Calculated properties

CSe2 [P4_2/mnm], at 1 GPa by rVV10 -> electron effective mass m* 0.70 m0